Calculated properties

r2SCAN meta-GGA gives Mg5MnPt6 (Immm) (remark: not the ground state) a theoretical Eg of 0.00 eV.

r2SCAN meta-GGA predicts that Sr3Al3Ge2NbO14 (P321) (remark: doubtful) has an electron effective mass m* of 2.11 m_e.

SevenNet-l3i5 (machine-learned potential) predicts that InAl2GaSb3As (Pm, No. 6) has a V/N of 30.0 Å³ per atom.

PBEsol+D3(BJ) gives KGaGeO4 (I-4, No. 82) a minimum optical phonon frequency ω_min at the Γ point (imaginary modes negative) of 138.9 cm-1.

SCAN+rVV10 gives PdAuAg2In6 (P2, No. 3) (lattice fixed to that of PdAuAg2Sn6) a theoretical Eg of 0.00 eV.

HSE06 hybrid DFT gives Co3Pt2Ni3 (R-3m) (remark: doubtful: the cell isn't fully relaxed) a theoretical Eg of 0.00 eV.

HISS predicts that Sc4As2PSe (P4/mmm) has a theoretical Eg of 0.00 eV.

LDA (VWN) predicts that Bi2S2Se (R-3m, No. 166) has a theoretical Eg of 0.65 eV.